Calculated properties

SCAN+rVV10 gives Kr in P63/mmc an energy relative to fcc of -0.31 meV per atom.